Calculated properties

Formula & Space group & System & Theory & Remark & Result \\
\hline
the gas-phase dissociation SbH2(NEt2) → SbH2 + NEt2 & - & - & B2GP-PLYP-D3(BJ)//ωB97X-D3(BJ) & not checked against measurements & bond dissociation energy (BDE) at 0 K 2.02 eV \\
β-Si3N4(0001) with 6.0 NH2 and 6.0 NH per nm² & - & band of the antisymmetric C-H stretch of CH2 bonded to two C (mixed with the antisymmetric C-H stretch of CH3 bonded to C; one mode per cell) at the reacting site after the step N-H* + Si(nPr)(OMe)3 → N-Si(nPr)(OMe)2* + MeOH, 1.5 nm² cell & r²SCAN+rVV10 & the product may have lower forms & ⟨d⟩ of the stretching bonds 1.096 angstrom; bond-projected interatomic force constant in Cartesian coordinates 28.8 eV/Å²; participation of the named motion in the band 61 % \\
lone cadmium adatom on suspended monolayer 1H-MoTe$_{2}$ with one oxygen dopant replacing an Te atom of the upper face & - & binding site reached from above, in-plane periodic sheet, 63 atoms per cell excluding the adatom & r²SCAN+rVV10 & - & E$_{HOMO}$ − E$_{vac}$ (atom side) -5.17 eV; LUMO energy relative to the vacuum level on the atom's side -4.05 eV \\
rhombohedral Pb$_{2}$ZrTiO$_{6}$ & R3m & vanadium at the lead position, at the 3a Wyckoff position with 9 O nearest neighbours, average distance 2.77 Å & DD-RSH-CAM & a charge may not be stable; this method missed its lab check on levels & ZPL energy for hole capture by the 0 charge state 2.57 eV; E$_{rel}$ (h⁺ capture at q = 0) 1.30 eV; ⟨ħω⟩ (h⁺ capture, initial q = 0) 61 meV; classical barrier height E$_{b}$ for nonradiative h⁺ capture at q = 0 0.31 eV; luminescence peak if a centre of charge 0 captures a hole radiatively 1.27 eV; photoluminescence linewidth at room temperature for recombination of a valence-band hole with the defect in charge state 0 0.73 eV \\
(101) surface of α-cristobalite SiO$_{2}$ with 4.9 Q³ silanols/nm² & - & band of the Si-O stretch of O bonded to Ga and Si (one mode per cell) at the reacting site after the step O-SiMe3* + GaMe3 → O-GaMe2* + SiMe4 (earlier: SiMe3(NMe2) binds at O-H and loses NMe2 as HNMe2), cell area 1.6 nm² & PBEsol & the product may have lower forms & ⟨d⟩ of the stretching bonds 1.611 angstrom \\
wurtzite AlN alloyed with Ca and Ge at 4.17% and 4.17% of the cation sites, respectively & - & fully relaxed, one Al$_{44}$Ca$_{2}$Ge$_{2}$N$_{48}$ SQS, lowest unconstrained polarization switching pathway found for 48 f.u. & r²SCAN+rVV10 & not checked against measurements & ferroelectric switching energy barrier 87.9 meV per formula unit \\
MgZnO2 & Pmc21 & Na on Zn's site, an ordered alloy, with the pure elements as reservoirs & r²SCAN with HSE06 band edges & not checked against measurements & formation energy with the Fermi level at midgap 1.60 eV; defect charge state q (E$_{F}$ at midgap) -1 e \\
O diffusion along the coincidence interface of Ir(111) with two sheets of graphene & - & near-coincidence match of 13:16 surface cells, in-plane rotation 13.9°, misfit accommodated by straining graphene -0.5% and -0.5% & RPBE+D4 & the same calculation in r2SCAN missed its lab check; an idealized interface & total activation energy for diffusion along [$\bar{1}$01] 0.76 eV; total activation energy for diffusion along [1$\bar{2}$1] 0.76 eV; activation energy in the easiest direction minus the bulk value -1.66 eV; effective boundary activation energy with segregation, Q$_{gb}$ + E$_{seg}$, minus the bulk activation energy (lowest-Q direction) -6.00 eV \\
amorphous mixed oxide of indium, gallium and zinc in the atomic proportions 1:3:6 & - & O atom (bonded to 1 In and 3 Zn; 3.01 Å from the defect) at an O vacancy holding two H (charge +2; as one H on metal and a hydroxyl; the missing O was bonded to 1 Ga and 3 Zn; nearest metals Ga at 1.6 Å, Zn at 2.1 Å, Zn at 2.1 Å, Zn at 2.6 Å and In at 3.4 Å) & LAK on r²SCAN geometries & such values missed their lab check; a learned potential made the glass & ¹⁷O quadrupolar coupling constant C_Q 2.11 MHz \\
cubic GaAs & - & oxygen at the arsenic position (O$_\text{As}$), charge +1, C3v symmetry, atom: the defect's O, with 3 Ga as neighbours & r2SCAN & - & highest local vibrational mode (LVM) frequency with only this atom allowed to move 381 cm^-1; single-atom vibrational frequency along the axis of intermediate stiffness with all other atoms frozen 380 cm^-1; Einstein wavenumber along the softest principal axis (all other atoms fixed) 251 cm^-1 \\
O-deficient, C-doped tetragonal Hf$_{0.5}$Zr$_{0.5}$O$_{2}$ (P42/nmc) with 1.56% C on anion sites and 1.56% compensating vacancies on O sites & - & fully relaxed, single Hf$_{16}$Zr$_{16}$CO$_{62}$ SQS & LDA & the same calculation in r2SCAN+rVV10 missed its lab check & ΔE relative to the polar Pca2_1 phase 12.2 meV per formula unit \\
2HF-mediated cleavage of the Si–N bond in the SiO_xN_y cluster Si(OSiH$_{3}$)$_{3}$–NHSiH$_{3}$ in aqueous solution & - & 3 extra explicit H2O, [preassociated etchant] = 1 M, associative mechanism & ωB97M-V/C-PCM//B3LYP-D4 & this method missed its lab check & ΔG$_{RC}$ relative to isolated reactants (T = 25 °C) 38.3 kJ mol⁻¹; activation free energy from the separated reactants to the first transition state (Si–F bond formation) at 25 °C 52.8 kJ mol⁻¹; ΔG(separated reactants → intermediate adduct) at 25 °C 8.5 kJ mol⁻¹; G$_{rel}$(TS2) at 25 °C (Si–N bond rupture, isolated reactants = 0) 23.6 kJ mol⁻¹; relative free energy of the product complex (PC) at 25 °C, with the sum of the isolated reactants set to zero -37.0 kJ mol⁻¹ \\
hydroxylated MgO(111), with 13.1 bridging OH per nm², after replacing 6.6 OH per nm² by Br & - & removal of one surface atom as MgBr2(g), 0.92 nm² cell & rev-vdW-DF2//r²SCAN+rVV10 & not checked against measurements; a rebuilt layer, which a real surface needn't reach; an upper bound & removal energy at the easiest site found, with any ligands taken from the surface 1.70 eV \\
SiH$_{2}$I/iPr-amd-covered CoSi$_{2}$(111) (Si-terminated, 1.3 iPr-amd/nm²) & - & 1.49 nm² cell, iPr-amd: N,N'-diisopropylacetamidinate & optB88-vdW//rev-vdW-DF2 & the same calculation in rev-vdW-DF2 missed its lab check on clean surfaces & energy of formation from SiH$_{4}$(g), HI(g) and H$_{2}$(g) -1.74 eV \\
HfSiO4 & I41/amd & Ti on Hf's site next to a vacancy of O, charge +1, spin 1/2, about Cs symmetry, nucleus: Hf with 8 O at 2.11 to 2.27 Å, 3.62 Å from the atom with the most spin & DD-PBE0 on HSE06 geometries & - & net spin within the atom's Voronoi cell 0.002 electrons \\
H-terminated 3C-SiC(001)-(2×1) & - & neutral B atom on Si's site, 1.52 nm² surface cell & r²SCAN+rVV10 & this method missed its lab check; a carrier lies partly on the slab's underside; includes a rearrangement of the surface; may include the trapping of the dopant's carrier & layer-9-to-layer-3 segregation energy, beneath-dimer-row position, negative values favour segregation -0.09 eV \\
interstitial H near the interface of HfO2 on In-terminated InP(001) & - & 4.3 Å into the amorphous HfO2 from interface 1, the upper cation-terminated (001) face of InP against HfO2, bonded to 1 O at charge +1, bonded to 3 Hf at charge -1 & HSE06 & one site in one model; its depth differs with its charge & spin-only total magnetic moment of the supercell, charge state -1 0.00 μB; closest-neighbor bond length of the H atom, to Hf, charge state -1 2.175 angstrom; intrinsic atomic orbital charge, H atom, q = -1 -0.34 e \\
low-density a-InGaZnO$_{4}$ model with ρ = 5.53 g·cm⁻³ & - & In atom (bonded to 6 O; 3.33 Å from the defect) at two interstitial H from a split H2 (charge 0; as one H on metal and a hydroxyl; the metals nearest to either H are Zn at 1.6 Å, Ga at 2.4 Å, Zn at 2.5 Å, Ga at 2.6 Å and Zn at 2.7 Å) & r2SCAN & such values missed their lab check, which had only other elements; a learned potential made the glass & ¹¹⁵In NMR quadrupolar coupling parameter C_Q 138 MHz; electric field gradient asymmetry parameter 0.81 \\
orthorhombic TiSi$_{2}$ & Cmcm & platinum at the titanium position (Pt$_\text{Ti}$) & r2SCAN & - & net Bader charge of platinum -1.62 e; Pt site moment, m(Pt) 0 μB; trace of the relaxation volume tensor 7.9 Å³; shortest Pt-Si interatomic distance 2.30 angstrom \\
amorphous SiOₓ with x = 1.75 (modelled as Si40O70) & - & one NH3 molecule, at one cell's bottleneck, in a ring of 7 Si and 6 O atoms, centred 2.39 Å from the nearest atom of the undisturbed glass, closest contact H to O 2.02 Å & rev-vdW-DF2 on r²SCAN+rVV10 geometries & not checked against measurements; the glass is a bond-switching model & bottleneck energy of the easiest permeation path through the glass, relative to the permeant in vacuum 0.38 eV; diffusion barrier (highest point on the lowest-barrier path through the glass, relative to the lowest-energy site) 1.08 eV \\
wurtzite AlN & - & strontium at the aluminum position (Sr$_\text{Al}$), charge +2, spin 3/2, about Cs symmetry, nucleus: Al with 4 N at 1.87 to 1.92 Å, 1.92 Å from the atom with the most spin & PBEsol on HSE06 geometries & the ground state is unsure; the isotropic part lacks core polarization & ²⁷Al isotropic hyperfine coupling constant -6.38 MHz; ²⁷Al anisotropic hyperfine constant b (A∥ = a + 2b) 0.21 MHz \\
Mo & Im-3m & randomly placed Ta atoms on Mo sites, 6.0 per 100 lattice sites & PBEsol & - & typical nearest-neighbour Ta–Ta separation 3.23 angstrom; typical nearest-neighbor distance from Ta to Mo 2.71 angstrom; typical nearest-neighbour Mo–Mo separation 2.69 angstrom \\
gaseous Ni(CH3NC(CH3)NCH2)(Me-amd) & - & Me-amd: N,N'-dimethylacetamidinate & r²SCAN-D4//ωB97X-D3(BJ) & spin-contaminated & energy of the quartet relative to the doublet 43.7 kJ/mol \\
gaseous tBuCOOH & - & name: pivalic acid & binary-encounter-Bethe (BEB) theory on G0W0 levels//ωB97X-D3(BJ) & not checked against measurements & electron-impact ionisation rate coefficient for Maxwellian electrons at kT = 2 eV 1.9e-16 m³/s; electron-impact ionisation rate coefficient for Maxwellian electrons at kT = 3 eV 2e-15 m³/s; electron-impact ionisation rate coefficient for Maxwellian electrons at kT = 5 eV 1.6e-14 m³/s; electron-impact ionisation rate coefficient for Maxwellian electrons at kT = 10 eV 9.8e-14 m³/s \\
Zr on Si's site near the interface of orthorhombic Hf0.5Zr0.5O2(100) on amorphous SiO2 & - & 1.5 Å into the amorphous SiO2 from interface 1, at a site bonded to 4 O & HSE06 & one site in one model; one charge is only metastable; this method missed its lab check & Fermi energy, from the orthorhombic Hf$_{0.5}$Zr$_{0.5}$O$_{2}$ VBM, at which charge states -1 and -2 are equally stable 5.74 eV; adiabatic (-1/-2) trap level below the orthorhombic Hf$_{0.5}$Zr$_{0.5}$O$_{2}$ conduction band -0.18 eV; Fermi level above the amorphous SiO$_{2}$ VBM at which charge states -1 and -2 have equal formation energy 6.27 eV; E$_{C}$ − E$_{t}$ (-1/-2, a-SiO$_{2}$) 1.20 eV \\
wurtzite GaN alloyed with Be and Zr at 25% and 25% of the cation sites, respectively & - & fully relaxed, single Ga$_{24}$Be$_{12}$Zr$_{12}$N$_{48}$ SQS & r²SCAN+rVV10 & - & average volume per cation 22.64 Å³; ratio of lattice constants c/a 1.549; average internal structural parameter u 0.3972 \\
an As vacancy near the interface of Al2O3 on Ga-terminated GaAs(001) & - & 4.7 Å into the GaAs from interface 1, the upper cation-terminated (001) face of GaAs against Al2O3, at a site bonded to 4 Ga & HSE06 & one site in one model; the defect moves or rebonds away from this site & spin-only total magnetic moment of the supercell, charge state -3 0.00 μB; d$_{min}$(Ga–Ga) across the vacancy, q = -3 2.43 angstrom \\
4H-SiC & - & chlorine at the carbon position paired with beryllium at the silicon position (Cl$_\text{C}$–Be$_\text{Si}$), 4H polytype, charge 0, spin 1/2, on the hexagonal site of C and the quasi-cubic site of Si, about C1 symmetry, nucleus: C with 4 Si at 1.83 to 1.90 Å, 1.83 Å from the atom with the most spin, the lower in isotropic coupling's size of 2 such & r²SCAN on HSE06 geometries & - & net spin within the atom's Voronoi cell 0.029 electrons \\
amorphous Ga-Zn oxide (Ga:Zn = 1:2) & - & O atom (of those within 4 Å) whose 1s level changes most at an O vacancy (charge +2) & r²SCAN with a full core hole & such values missed their lab check; a learned potential made the glass; most sites include a lasting rearrangement of the glass & site-averaged oxygen K-edge X-ray absorption onset for the 6 atoms bound to 1 gallium and 2 zinc (taken at 0.25 Mb after 1 eV broadening and calibration to the experimental peak of ZnO) 531.77 eV; site-averaged oxygen K-edge X-ray absorption onset for the 10 atoms bound to 1 gallium and 3 zinc (taken at 0.25 Mb after 1 eV broadening and calibration to the experimental peak of ZnO) 532.25 eV; mean O K-edge centroid energy for 31 sites (528–548 eV window, 1 eV broadening, calibrated against the experimental ZnO peak) 538.62 eV; centroid energy E$_{c}$ of the O K-edge X-ray absorption spectrum (integration window 528–548 eV, 1 eV broadening, measured ZnO peak as energy calibrant, smallest value for 31 sites) 538.13 eV; O K-edge XANES centroid energy (max. of 31 sites, range 528–548 eV, broadening 1 eV, calibrated to the expt. ZnO peak) 539.08 eV; 1σ(E$_{centroid}$) for O K-edge XAS over 31 sites 0.22 eV \\
hexagonal La$_{2}$O$_{3}$ & P$\bar{3}$m1 & nitrogen at the oxygen position (N$_\text{O}$), total magnetic moment 1 μB for q = +6 and 0 μB for q = +5, metastable configuration at q = +5 & DD-r²SCAN & it has rearranged away from the named sites; one charge is never the lowest (negative U); an unsure charge correction; such values missed their lab check & 1D effective phonon energy ħΩ, charge +6, +6/+5 CCD 33 meV; relaxation energy in charge state +5, from the equilibrium geometry of charge state +6 1.79 eV; mean number of phonons emitted (Huang–Rhys factor) on relaxing in charge state +5 from the charge +6 geometry 45; 1D effective phonon energy ħΩ, charge +5, +6/+5 CCD 36 meV; full width at half maximum of the emission band at 0 K for electron capture at charge +6 0.62 eV \\
InP & F$\bar{4}$3m & ordered substitutional alloy with Cd occupying 1/8 of the In sites, charge-neutral In$_{7}$CdP$_{8}$ cell with F$\bar{4}$3m symmetry, under [111] uniaxial tensile stress, remaining stresses zero & r2SCAN & - & transverse strain along [1$\bar{1}$0] at 15% tensile strain -2.7 %; transverse strain along [1$\bar{1}$0] at 17.5% tensile strain -2.7 %; transverse strain along [1$\bar{1}$0] at 18.8% tensile strain -2.7 %; transverse strain along [1$\bar{1}$0] at 20% tensile strain -2.4 % \\
surface step AlH(CH$_{3}$)I* → AlHI* + CH$_{3}$* on aluminum/copper-terminated η2-CuAl(001), cell axes b < c < a & - & - & harmonic transition-state theory on rev-vdW-DF2 & this method missed its lab check on barriers & log10 k$_{fwd}$ (s⁻¹) at 200 °C 4.1; log10 k$_{fwd}$ (s⁻¹) at 300 °C 5.5; log10 k$_{fwd}$ (s⁻¹) at 400 °C 6.6; log₁₀(k_−1/s⁻¹), reverse step, per site with θ = 1 for each reacting adsorbate, T = 300 °C 6.5; log10 of the probability of reaction per surface impingement from the gas at 300 °C 0.0 \\